formula; space group; functional; formation energy [eV per atom]; measured
pyrite-type RuS₂; -; r2SCAN meta-GGA; -0.70; formation enthalpy -48.1 kcal/mol (298 K)
KW₂SbO₈; P1; r2SCAN+rVV10; -2.16; -
ScSbO₃; Pnma; r2SCAN meta-GGA; -2.48; -
TlCuHfS3; Cmcm; r2SCAN meta-GGA; -1.18; -
CsIn₃Te₄; C2/c; r2SCAN+rVV10; -0.61; -
InGeS; R3̄m; r2SCAN+rVV10; -0.46; -
Zn₂Be₃Si₅N₁₀; Pc; HSE06 hybrid DFT; -1.11; -
AuAlSnTe₄; P2/m; HSE06+D3; -0.20; -
MgMo₂O₆; P4₂/mnm; r2SCAN meta-GGA; -2.31; -
Ge₇Te₈; P3̄m1; r2SCAN meta-GGA; -0.03; -
KGeO(PO₄); Pna2₁; r2SCAN meta-GGA; -2.24; -
Sc₂TeS; R3m; r2SCAN meta-GGA; -1.72; -
V₃Mo₂Ge₃; P6₃/mcm; DFT (PBEsol); -0.17; -
Ti₃NbW₂C₆; C2/m; DFT (PBEsol); -0.61; -
Ba₄Zr₃O₁₀; I4/mmm; r2SCAN meta-GGA; -3.51; -
AgZn2InSe4; I-42m; r2SCAN meta-GGA; -0.68; -
Li₄InGa₃Te₈; P4̄; r2SCAN+rVV10; -0.72; -
TiNbO₃N; Amm2; r2SCAN+U; -2.58; -
ZnSc₂₆N₂₇; Fm3̄m; r2SCAN meta-GGA; -2.07; -
Ta₂CN; R3m; r2SCAN meta-GGA; -0.89; -
Rb₂AsTe₂; C2/m; r2SCAN meta-GGA; -0.80; -
TlNdS₂; R3̄m; r2SCAN+rVV10; -1.69; -
C15 PrNi₂; -; r2SCAN meta-GGA; -0.22; -
La₂BiV₂O₈(PO₄); C2/c; r2SCAN meta-GGA; -2.87; -
RhTiSbO₆; P4₂nm; r2SCAN meta-GGA; -1.97; -
YAlSi; P6₃/mmc; r2SCAN meta-GGA; -0.65; -
VOF; Pnma; r2SCAN+U; -2.82; -
Cs₆Ti₂O₇; P2₁/c; r2SCAN meta-GGA; -2.40; -
Y₂NiGeO₆; P2₁/c; r2SCAN+U; -2.86; -
LuNb3O6; P63/mcm; r2SCANh; -2.99; -
Mo₂Tc; P3̄m1; r2SCAN+rVV10; 0.06; -
Mo₂SeS₃; P3m1; HSE06+D3; -0.91; -